DFT results

According to GFN1-xTB (tight binding), W2NbTaSe8 [Pmm2, orthorhombic] has a DOS within ~0.4 eV of E_F of 0.470 states/eV per atom.
According to DFT-PBE, the neutral point defect V_Rh in rutile RhO2 (24-atom cell) has a DOS within ~0.4 eV of E_F of 0.672 states/eV per atom.
At the DFT-PBE level, PtLi2Sb [F-43m, cubic] shows a DOS within ~0.4 eV of E_F of 0.299 states/eV per atom.
According to DFT-PBE, MoCr2B12 [Immm, orthorhombic] has a DOS within ~0.4 eV of E_F of 0.132 states/eV per atom.
According to DFT-PBE, the point defect Ba_K in Au5K [P6/mmm, hexagonal] (1 in 6) has a DOS within ~0.4 eV of E_F of 0.254 states/eV per atom.
At the PBE+D3 level, the point defect As_C (site 2 of 3) in SiC [C2, monoclinic] (1 in 15) shows a DOS within ~0.4 eV of E_F of 0.115 states/eV per atom.
According to DFT-PBE, NiCuAl3 [P3m1] has a DOS within ~0.4 eV of E_F of 0.213 states/eV per atom.
According to DFT-r2SCAN, Hg4Ca3Sr3 [Amm2, orthorhombic] has a DOS within ~0.4 eV of E_F of 0.770 states/eV per atom.
At the DFT (LDA) level, a 2D sheet of Sn2HfTe6 shows a DOS within ~0.4 eV of E_F of 0.405 states/eV per atom.
At the DFT-r2SCAN level, the point defect Si_Bi in TaBiN2S [P-6m2, hexagonal] (1 in 6) shows a DOS within ~0.4 eV of E_F of 0.097 states/eV per atom.
At the DFT-r2SCAN level, the neutral point defect V_O (site 3 of 3) in Ru2LaRbO6 [P4/mmm, tetragonal] (30-atom cell) shows a DOS within ~0.4 eV of E_F of 0.553 states/eV per atom and a spin polarisation in the vicinity of the Fermi level of -11.26 %.
According to DFT-PBEsol, the point defect Mn_Cr in Z phase (CrNbN) (1 in 8) (remark: doubtful) has a DOS within ~0.4 eV of E_F of 0.461 states/eV per atom.
At the DFT-PBEsol level, Cu [Fm-3m] shows a DOS within ~0.4 eV of E_F of 0.326 states/eV per atom.
According to DFT-r2SCAN, Ag3Au2CuSn6 [R-3] has a DOS within ~0.4 eV of E_F of 0.351 states/eV per atom.
At the DFT-PBE level, the neutral point defect O_i in Mg2Sr [P63/mmc, hexagonal] (36-atom cell) shows a DOS within ~0.4 eV of E_F of 0.649 states/eV per atom.
At the PBE+D3(BJ) level, Pt5S2Se8 [P-3m1] shows a DOS within ~0.4 eV of E_F of 0.252 states/eV per atom.
At the DFT-PBE level, Ga substituting for Al in Heusler VMn2Al [Fm-3m] (1 in 8) (remark: doubtful) shows a DOS within ~0.4 eV of E_F of 0.682 states/eV per atom, a spin polarisation in the vicinity of the Fermi level of -81.05 %, a net spin magnetization integrated over the cell of 15.95 μ_B and a largest single-site spin moment (m_max) of 1.423 μ_B.
At the optB88-vdW level, a neutral Mo vacancy in Ti2MoSi6 [C222] (36-atom cell) shows a DOS within ~0.4 eV of E_F of 0.362 states/eV per atom.
At the DFT-PBEsol level, the point defect Cu_Fe in NiCo2Fe [P4/mmm, tetragonal] (25% Cu) shows a DOS within ~0.4 eV of E_F of 1.088 states/eV per atom, a spin polarisation in the vicinity of the Fermi level of -52.19 %, a net spin magnetization integrated over the cell of 22.65 μ_B and a largest single-site spin moment (m_max) of 2.559 μ_B.
At the LAK level, the neutral point defect V_Ge (site 3 of 5) in Ge5Si2C [P3m1, trigonal] (32-atom cell) shows a DOS within ~0.4 eV of E_F of 0.154 states/eV per atom.
At the DFT-r2SCAN level, WTaN2 [Pmm2, orthorhombic] shows a DOS within ~0.4 eV of E_F of 0.382 states/eV per atom.
At the TPSS level, oP10-CrB4 shows a DOS within ~0.4 eV of E_F of 0.121 states/eV per atom.
At the PBE+D3(BJ) level, a neutral W-on-Nb antisite (next to 6 S) in Nb2W2S7Se [P3m1] (36-atom cell) (remark: doubtful: the average over energy may be far from the value at the Fermi level itself, and can even change the other way) shows a DOS within ~0.4 eV of E_F of 0.326 states/eV per atom.
At the DFT-PBEsol level, the neutral point defect V_Pt (site 3 of 3) in PtIrSi2 [Cm, monoclinic] (32-atom cell) shows a DOS within ~0.4 eV of E_F of 0.173 states/eV per atom.
According to DFT-PBE, VNbN2 [Pmm2, orthorhombic] has a DOS within ~0.4 eV of E_F of 0.179 states/eV per atom.
According to RPBE, Cl substituting for C in TiWC2 [R-3m] (1 in 26) has a DOS within ~0.4 eV of E_F of 0.315 states/eV per atom.
According to DFT-PBE, Ga9Ta2Zr [C2/m, monoclinic] has a DOS within ~0.4 eV of E_F of 0.216 states/eV per atom.
At the DFT-PBEsol level, the point defect Cl_N in W2NbCN2 [P-6m2, hexagonal] (1 in 8) shows a DOS within ~0.4 eV of E_F of 0.346 states/eV per atom.
According to DFT-PBEsol, a neutral O interstitial in Rh [Fm-3m] (27-atom cell) has a DOS within ~0.4 eV of E_F of 1.298 states/eV per atom.
According to DFT-PBE, Ge substituting for Sb in MnPtSb [F-43m] (1 in 8) has a DOS within ~0.4 eV of E_F of 0.327 states/eV per atom, a spin polarisation in the vicinity of the Fermi level of 57.70 %, a net spin magnetization integrated over the cell of 31.36 μ_B and a largest single-site spin moment (m_max) of 3.897 μ_B.
According to DFT-PBE, Ta2CN [P3m1, trigonal] has a DOS within ~0.4 eV of E_F of 0.542 states/eV per atom.
At the revTPSS level, hexagonal CuS shows a DOS within ~0.4 eV of E_F of 0.315 states/eV per atom.